Within optB88-vdW//rev-vdW-DF2, the reaction AlH(CH3)2* → AlH(CH3)* + CH3* on Al-terminated γ-TiAl(110) precovered with 17.5 Al per nm² (periodic surface cell of 1.37 square nanometres) (remark: the same calculation in rev-vdW-DF2 missed its lab check on clean surfaces' barriers; an adsorbed state may be short-lived; the barrier may be far too high, as the top wasn't joined to the reactant; no saddle, as the path falls straight to the products) is found to have an energy of the proposed path's top above the adsorbed reactant of 0.52 eV.
the gas-phase insertion RuF5 + SiCl2 → Ru(SiCl2F)F4 was studied in ωB97X-D3(BJ) (remark: a species has a lower, rearranged form), where its Hirshfeld charge on the Ru in the product equals 0.75 e and its Hirshfeld charge on the Si in the product equals 0.38 e.
Within HSE06 on r²SCAN geometries, an In atom (neighbours O at 2.11, 2.14, 2.15, 2.27 and 2.35 Å; H at 1.93 Å; nearest metal In at 3.19 Å; 1.93 Å from the defect) at an O vacancy holding one H (charge +1; as H on metal; the missing O was bonded to 4 In; nearest metals In at 2.1 Å, In at 2.2 Å, In at 2.3 Å, In at 2.8 Å and In at 3.8 Å) in amorphous indium gallium zinc oxide with an atomic ratio of In:Ga:Zn = 4:1:1 (remark: such values missed their lab check, which had only other elements; a learned potential made the glass) is found to have a quadrupole coupling C_Q of ¹¹⁵In of 251 MHz and a field-gradient asymmetry η of 0.44.
Within DFT (r2SCAN), R3m InGaZnO4 with Y substituted for 6.25% of the Zn atoms (7.7×10²⁰ cm⁻³) (Ga and Zn ordered into separate layers, periodic impurities in the neutral charge state, lattice vectors from r2SCAN before doping, SOC off) (remark: the same calculation in HSE06 missed its lab check) is found to have an optical effective mass along c (undoped host with as many electrons in rigid bands) of 0.395 m_e and an optical effective mass perpendicular to c (undoped host with as many electrons in rigid bands) of 0.389 m_e.